Calculated properties

[r²SCAN] Pd-Cu-Au compound Pd3Cu2Au2 (space group C2/m, monoclinic): elastic constant (C46) = -12.1 GPa
[r²SCAN+U+rVV10] C6H18N2O10Te2V2 (space group P21/c): elastic constant (C44) = 11.9 GPa, elastic constant (C55) = 19.1 GPa, elastic constant (C66) = 21.1 GPa, elastic constant (C15) = -4.1 GPa, elastic constant (C25) = -0.1 GPa, elastic constant (C35) = -4.7 GPa
[r²SCAN] Sc-Zn-Ga compound Sc5ZnGa4 (space group P4/mmm, tetragonal): elastic constant (C11) = 106 GPa, elastic constant (C12) = 70.4 GPa, elastic constant (C13) = 74.9 GPa, elastic constant (C33) = 105 GPa, elastic constant (C44) = 78.8 GPa, elastic constant (C66) = 78.2 GPa
[r²SCAN] strontium palladium hafnium oxide (Sr2PdHfO6) (space group P21/c, monoclinic): elastic constant (C11) = 282 GPa, elastic constant (C12) = 140 GPa, elastic constant (C13) = 113 GPa, elastic constant (C22) = 284 GPa, elastic constant (C23) = 82.5 GPa, elastic constant (C33) = 325 GPa
[r²SCAN] Pt-Zn compound Pt2Zn (space group P2/m, monoclinic): elastic constant (C46) = 14.2 GPa
[r²SCAN+U] FeTi5(PO4)6 (space group P1, triclinic): elastic constant (C11) = 162 GPa, elastic constant (C12) = 119 GPa, elastic constant (C13) = 108 GPa, elastic constant (C22) = 189 GPa, elastic constant (C23) = 101 GPa, elastic constant (C33) = 216 GPa
[r²SCAN] Fe6Ni5Cu (space group Cmmm): elastic constant (C11) = 237 GPa, elastic constant (C12) = 179 GPa, elastic constant (C13) = 146 GPa, elastic constant (C22) = 236 GPa, elastic constant (C23) = 147 GPa, elastic constant (C33) = 293 GPa
[r²SCAN] Ca-Y-Ag compound CaYAg4 (space group Cmmm, orthorhombic): elastic constant (C11) = 123 GPa, elastic constant (C12) = 56.0 GPa, elastic constant (C13) = 20.6 GPa, elastic constant (C22) = 105 GPa, elastic constant (C23) = 57.0 GPa, elastic constant (C33) = 122 GPa
[r²SCAN+rVV10] C18H14CuN8 (space group P-1): elastic constant (C45) = -1.8 GPa, elastic constant (C46) = -0.6 GPa, elastic constant (C56) = 2.7 GPa
[r²SCAN] Ti-Pd-Au compound Ti3Pd3Au2 (space group P4/mmm, tetragonal): elastic constant (C11) = 202 GPa, elastic constant (C12) = 183 GPa, elastic constant (C13) = 128 GPa, elastic constant (C33) = 269 GPa, elastic constant (C44) = 58.7 GPa, elastic constant (C66) = 104 GPa
[r²SCAN] BaSF (space group C2/m, monoclinic): elastic constant (C46) = -5.3 GPa
[r²SCAN] indium fluoride (In2F3) (space group C2/m, monoclinic): elastic constant (C44) = 17.8 GPa, elastic constant (C55) = 17.1 GPa, elastic constant (C66) = 16.8 GPa, elastic constant (C15) = -5.0 GPa, elastic constant (C25) = -7.6 GPa, elastic constant (C35) = -7.9 GPa